At the binary-encounter-Bethe (BEB) theory on Hartree-Fock orbitals with an ωB97M-V threshold level, gaseous SiH2(SMe) (name: dihydrido(methanethiolato)silicon) (remark: not checked against measurements) shows a total electron-impact ionization cross section at 50 eV of 10.7 Å², a total electron-impact ionization cross section at 70 eV of 10.8 Å², a total electron-impact ionization cross section at 100 eV of 10.1 Å², a total electron-impact ionization cross section at 200 eV of 7.55 Å², a total electron-impact ionization cross section at 500 eV of 4.23 Å² and a total electron-impact ionization cross section at 1000 eV of 2.51 Å².
At the binary-encounter-Bethe (BEB) theory on Hartree-Fock orbitals with an ωB97M-V threshold level, gaseous Si(SiH3) (name: (silyl)silicon) (remark: not checked against measurements) shows a total electron-impact ionization cross section at 50 eV of 8.96 Å², a total electron-impact ionization cross section at 70 eV of 8.67 Å², a total electron-impact ionization cross section at 100 eV of 7.82 Å², a total electron-impact ionization cross section at 200 eV of 5.56 Å², a total electron-impact ionization cross section at 500 eV of 3.00 Å² and a total electron-impact ionization cross section at 1000 eV of 1.76 Å².
At the binary-encounter-Bethe (BEB) theory on Hartree-Fock orbitals with an ωB97M-V threshold level, gaseous Fe(CO) (name: carbonyliron) (remark: not checked against measurements; Hartree-Fock's electronic state may differ from DFT's; a ground state's spin is unsure) shows a total electron-impact ionization cross section at 50 eV of 6.37 Å², a total electron-impact ionization cross section at 70 eV of 6.67 Å², a total electron-impact ionization cross section at 100 eV of 6.58 Å², a total electron-impact ionization cross section at 200 eV of 5.53 Å², a total electron-impact ionization cross section at 500 eV of 3.50 Å² and a total electron-impact ionization cross section at 1000 eV of 2.21 Å².
According to binary-encounter-Bethe (BEB) theory on Hartree-Fock orbitals with an ωB97M-V threshold, gaseous ScF2 (name: scandium difluoride) (remark: not checked against measurements; Hartree-Fock's electronic state may differ from DFT's) has a total electron-impact ionization cross section at 50 eV of 4.73 Å², a total electron-impact ionization cross section at 70 eV of 5.23 Å², a total electron-impact ionization cross section at 100 eV of 5.37 Å², a total electron-impact ionization cross section at 200 eV of 4.71 Å², a total electron-impact ionization cross section at 500 eV of 3.03 Å² and a total electron-impact ionization cross section at 1000 eV of 1.92 Å².
According to binary-encounter-Bethe (BEB) theory on Hartree-Fock orbitals with an ωB97M-V threshold, gaseous RuCp(allyl) (name: (allyl)(cyclopentadienyl)ruthenium) (remark: not checked against measurements; Hartree-Fock's electronic state may differ from DFT's) has a total electron-impact ionization cross section at 50 eV of 23.0 Å², a total electron-impact ionization cross section at 70 eV of 24.2 Å², a total electron-impact ionization cross section at 100 eV of 23.6 Å², a total electron-impact ionization cross section at 200 eV of 18.8 Å², a total electron-impact ionization cross section at 500 eV of 11.1 Å² and a total electron-impact ionization cross section at 1000 eV of 6.71 Å².
According to binary-encounter-Bethe (BEB) theory on Hartree-Fock orbitals with an ωB97M-V threshold, gaseous GaH(OiPr) (name: hydrido(isopropoxo)gallium) (remark: not checked against measurements) has a total electron-impact ionization cross section at 50 eV of 11.8 Å², a total electron-impact ionization cross section at 70 eV of 12.7 Å², a total electron-impact ionization cross section at 100 eV of 12.5 Å², a total electron-impact ionization cross section at 200 eV of 10.2 Å², a total electron-impact ionization cross section at 500 eV of 6.23 Å² and a total electron-impact ionization cross section at 1000 eV of 3.88 Å².
According to binary-encounter-Bethe (BEB) theory on Hartree-Fock orbitals with an ωB97M-V threshold, gaseous Sn(SH) (name: (sulfanyl)tin) (remark: not checked against measurements) has a total electron-impact ionization cross section at 50 eV of 9.21 Å², a total electron-impact ionization cross section at 70 eV of 8.87 Å², a total electron-impact ionization cross section at 100 eV of 7.97 Å², a total electron-impact ionization cross section at 200 eV of 5.66 Å², a total electron-impact ionization cross section at 500 eV of 3.06 Å² and a total electron-impact ionization cross section at 1000 eV of 1.79 Å².
At the binary-encounter-Bethe (BEB) theory on Hartree-Fock orbitals with an ωB97M-V threshold level, gaseous WBr (name: tungsten monobromide) (remark: not checked against measurements; its ionization threshold is unsure; Hartree-Fock's electronic state may differ from DFT's) shows a total electron-impact ionization cross section at 50 eV of 10.3 Å², a total electron-impact ionization cross section at 70 eV of 10.2 Å², a total electron-impact ionization cross section at 100 eV of 9.55 Å², a total electron-impact ionization cross section at 200 eV of 7.19 Å², a total electron-impact ionization cross section at 500 eV of 4.07 Å² and a total electron-impact ionization cross section at 1000 eV of 2.44 Å².